Task: estimate the RPBE result for In adatom at a close-packed Nb(110) step (remark: the same calculation in r2SCAN+rVV10 missed its lab check on barriers; the slab's magnetism may be an artefact).
Answer: diffusion barrier for hops on the terrace above the step 0.064 eV, diffusion barrier for hopping along the lower step edge 0.213 eV, interlayer hopping barrier E$_{a}$, upper step edge → lower terrace 0.473 eV, ESB for a descending hop (descent transition state relative to terrace transition state) 0.378 eV, activation energy for step descent via the exchange mechanism, starting at the upper edge 0.691 eV and Ehrlich-Schwoebel (ES) barrier, exchange mechanism, as descent saddle minus terrace saddle 0.596 eV